{"compound": "fluorinated β-Ga2O3(010), θ(F) = 11.6 nm⁻²", "system": "ligand transfer F* + HCOOH → HCOO* + HF, which hands HCOO to a top Ga atom (originally bonded to 3 F and 2 O), lateral cell area of 1.37 nm²", "method": "HSE06-D3(BJ)//r²SCAN+rVV10", "remark": "r2SCAN+rVV10 missed its lab check on barriers; a lower path may exist; the barrier may be largely the molecule's release from another site; the saddle may be that of another motion; the surface is metastable, as it has a lower form", "barrier height measured from the adsorbed state [eV]": 1.09, "relative energy of the transition state, with the separated reactants as zero [eV]": -0.42, "reverse activation barrier relative to the adsorbed products [eV]": 1.04}
{"compound": "monoclinic hafnia", "system": "Mn dopant on a Hf site, charge -2, spin 5/2, about C1 symmetry, nucleus: O with 2 Hf at 1.96 to 2.05 Å and 1 Mn at 2.09 Å, 2.09 Å from the atom with the most spin", "method": "r²SCAN on HSE06 geometries", "nuclear quadrupole coupling constant of ¹⁷O [MHz]": 0.39, "spin-up minus spin-down electron count in the atom's Voronoi cell [electrons]": 0.058}
{"compound": "gaseous V(OH)3", "system": "name: trihydroxovanadium", "method": "binary-encounter-Bethe (BEB) theory on Hartree-Fock orbitals with an ωB97M-V threshold", "remark": "not checked against measurements; Hartree-Fock's electronic state may differ from DFT's", "Maxwellian-averaged ionization rate coefficient at an electron temperature of 2 eV [m³/s]": 1.3e-16, "Maxwellian-averaged ionization rate coefficient at an electron temperature of 3 eV [m³/s]": 1.1e-15, "Maxwellian-averaged ionization rate coefficient at an electron temperature of 5 eV [m³/s]": 8.2e-15, "Maxwellian-averaged ionization rate coefficient at an electron temperature of 10 eV [m³/s]": 4.8e-14}
{"compound": "reaction Ta(cyclo[CCHCHCHCH])(Cp)* → Ta(Cp)* + cyclo[CCHCHCHCH]* on Si-terminated TaSi2(10-12)", "method": "rev-vdW-DF2", "remark": "this method puts whole depositions too far uphill", "reaction energy for separately adsorbed reactants and products [eV]": -0.44}